## tetragonal In₄AsPSb₂ (I4̄)
DFT-PBEsol results
longitudinal speed of sound in a polycrystal: 3.883 km/s
transverse speed of sound in a polycrystal: 2.099 km/s
elastic Debye temperature: 223.3 K

## tetragonal FePtCu₂ (I4̄m2), Zn_Pt, sublattice concentration 1/8
DFT-r2SCAN results
density of states within about 0.4 eV of the Fermi level: 0.559 states/eV per atom
spin polarisation near the Fermi level: -53.79 %
net spin moment of the cell: 28.04 μB
largest spin moment on one atom: 3.330 μB